hybrid DFT (HSE06) run on CaNb₂O₄ (space group Cmm2) finished: calculated band gap = 2.08 eV
hybrid DFT (HSE06) run on Li4MoO5 (space group P-1) finished: calculated band gap = 4.17 eV